We ran PBEsol on VTaSi (I4/mmm) (lattice parameters set to ZrTaSi values) and found that its DOS within ~0.2 eV of EF is 1.074 states/eV per atom. When Fe2Ni (Immm) is calculated with r2SCAN+SOC, the DOS within ~0.2 eV of EF is 0.665 states/eV per atom, the largest local magnetic moment (spin contribution) is 2.828 Bohr magnetons and the maximum absolute site-resolved orbital moment m_orb is 0.040 Bohr magnetons. When La2Ni3ZnSb4 (P-4m2) (uniaxial strain ε = +0.5% along [110]) is calculated with BLYP (remark: doubtful: the average over energy may be far from the value at the Fermi level itself, and can even change the other way), the DOS within ~0.2 eV of EF is 0.410 states/eV per atom. We ran rev-vdW-DF2 on V5Ru3 (P4/mmm) (+2.25% isotropic strain within the (001) plane) and found that its DOS within ~0.2 eV of EF is 1.159 states/eV per atom. When La2RhCd4Ge2 (I4/mmm) is calculated with BEEF-vdW, the DOS within ~0.2 eV of EF is 0.515 states/eV per atom. When TiTaRu2Al4 (P4mm) is calculated with HSE06, the DOS within ~0.2 eV of EF is 0.410 states/eV per atom. When MnPt2Al (Cmmm) is calculated with WC (remark: not the ground state), the DOS within ~0.2 eV of EF is 0.429 states/eV per atom, the mean Fermi velocity ⟨vF⟩ is 4.452 10⁵ m/s, the degree of spin polarisation around EF is -13.84 % and the largest local magnetic moment (spin contribution) is 3.560 Bohr magnetons. We ran MS-B86bl on Ta4Re3 (I4/mmm) and found that its DOS within ~0.2 eV of EF is 0.207 states/eV per atom. When Zr2VFe3 (R-3m) (spins up-up-down) is calculated with PBEsol, the DOS within ~0.2 eV of EF is 1.160 states/eV per atom, the largest local magnetic moment (spin contribution) is 0.000 Bohr magnetons and the relative energy ΔE (FM start = 0) is 20.89 meV per Fe atom. We ran PBEsol on Zr4Co4AlSn (C2/m) and found that its DOS within ~0.2 eV of EF is 1.065 states/eV per atom. When VPtS4 (P2/m) (lattice parameters set to NbPtS4 values) is calculated with r²SCAN, the DOS within ~0.2 eV of EF is 0.391 states/eV per atom, the degree of spin polarisation around EF is 75.55 % and the largest local magnetic moment (spin contribution) is 1.285 Bohr magnetons. When IrPt4Al5 (P4/mmm) is calculated with HSE06, the DOS within ~0.2 eV of EF is 0.302 states/eV per atom. We ran HSE06 on ScAuPd4 (F-43m) and found that its DOS within ~0.2 eV of EF is 0.431 states/eV per atom. We ran PBEsol+SOC on Hf2WAl2Ga (C2/m) and found that its DOS within ~0.2 eV of EF is 0.660 states/eV per atom. We ran r²SCAN on β-WB (uniaxial strain ε = +1.6% along [010]) and found that its DOS within ~0.2 eV of EF is 0.391 states/eV per atom, its mean Fermi velocity ⟨vF⟩ is 6.801 10⁵ m/s, its strain energy is 3.064 meV atom⁻¹ and its uniaxial stress σ (positive in tension) is 5.450 GPa. We ran SCAN on Y2Pt4ZnPb3 (P-4m2) (on the lattice of Y2Pt4ZnGa3) and found that its DOS within ~0.2 eV of EF is 0.464 states/eV per atom.